DFT results

transition-state theory on HSE06-D3(BJ)//r2SCAN+rVV10 run on Si0.5Ge0.5(100)-(2×1), with one Cl on each dimer atom, Ge2H6 adsorbed, 1.22 nm² cell (remark: not checked against measurements; a lower, reacted state exists; one random arrangement of the alloy) finished: log10 of the first-order rate constant for molecular desorption in s⁻¹ at 150 °C = 12.7
RPBE ΔSCF on r2SCAN+rVV10 geometries run on gaseous formaldehyde (HCHO), O atom (bonded to C), isolated molecule finished: O 1s core ionization energy (vacuum-level reference, calibrated using one measured peak) = 539.46 eV, shift in O 1s core ionisation energy relative to oxygen attached to 2 H in H2O gas = -0.44 eV
HSE06 ΔSCF on HSE06+D3(BJ) geometries run on amorphous HfO2 film on a monolayer of WS2, O atom (bonded to 3 Hf at 2.00 to 2.11 Å; 3.8 Å from the defect's centre; 4.4 Å into the amorphous HfO2 from the interface) at an O dangling bond (backed by three Hf) (charge -1; 2.0 Å into the amorphous HfO2 from the interface) in a stack (remark: atoms' shifts narrowly missed their lab check; one small model of the interface) finished: ΔE_B(O 1s) relative to the same atom in the defect-free system = -0.33 eV
HSE06 run on fluorine incorporated in place of oxygen in a low-density amorphous InGaZnO4 network (mass density 4.75 g/cm³), E_F at the CB minimum, chemical potentials set to half the F2 and O2 energies, oxygen site previously 1.83 Å from Ga, 2.00 Å from Zn and 2.06 Å from In (remark: a learned potential made the glass; not checked against measurements; one site in one model; includes a lasting rearrangement of the glass) finished: formation energy in charge state -1 = -0.10 eV
harmonic transition-state theory on optB88-vdW//rev-vdW-DF2 run on the reaction CH3C(CH)N* + O* → CH2C(CH)N* + OH* on Mo(111) (remark: the same calculation in rev-vdW-DF2 missed its lab check on barriers) finished: lg(k_f/s⁻¹) at 200 °C, site-normalised, unit coverages = 1.3, lg(k_f/s⁻¹) at 300 °C, site-normalised, unit coverages = 3.2, lg(k_f/s⁻¹) at 400 °C, site-normalised, unit coverages = 4.6, log10 of the reverse reaction rate per site in s⁻¹ at unit coverages and 300 °C = 9.7
HISS run on V_O in a-In2O3, N = 180 atoms, sample 2 (remark: a learned potential made the glass; not checked against measurements; corrected for the glass's own relaxation) finished: long-range migration enthalpy E_m from the ground-state site, q = +2 = 1.03 eV
HSE06 on r2SCAN+rVV10 geometries run on antipolar Pbca-ZrO2 with 6.25% of the host cations replaced by germanium, epitaxially strained to the (001) plane of the polar phase at -3% biaxial strain, in its own lowest-energy orientation, single Zr30Ge2O64 SQS (remark: not checked against measurements) finished: highest occupied state relative to that of the polar Pca2_1 film (anion alignment) = 0.09 eV, CBM relative to the polar Pca21 film's CBM, anion-aligned = -0.33 eV
optB88-vdW//rev-vdW-DF2 run on the reaction Rh(CH2CHCH2)3* + O* → Rh(CH2CHCH2)2(CH2CHCH)* + OH* on Rh(111) precovered with 5.1 O per nm², 1.57 nm² cell (remark: the same calculation in rev-vdW-DF2 missed its lab check on clean surfaces' barriers) finished: activation energy relative to the separately adsorbed reactants = 0.69 eV